Computed values

compound & case & method & remark & average length of the bonds undergoing the stretching vibration [angstrom] \\
\hline
amorphous SiO2 with 4.1 OH per nm² & band of the Si-O stretch of O bonded to Hf and Si (mixed with the symmetric Hf-O stretch of O bonded to Hf and Si; motion of the slab's own bonds; the higher in wavenumber of 2 such; one mode per cell) at the reacting site before the step O-H* + (O)2HfCl2* → (O)3HfCl* + HCl (earlier: HfCl4 binds at O-H and loses Cl as HCl, then the grafted group loses Cl as HCl to another O-H), 1.5 nm² cell & DFT-PBEsol & one small patch, and a learned potential made the glass & 1.610 \\
adsorbate-free Si(001)-(2x1) & band of the symmetric Si-H stretch of SiH2 bonded to C and Ge (one mode per cell) at the reacting site after the step SiH3CH3(g) → SiH2CH3* + H* (at neighbouring atoms of two dimers in one row (bare Si and bare Ge)), 2.4 nm² surface cell & rev-vdW-DF2 & the product may have lower forms & 1.497 \\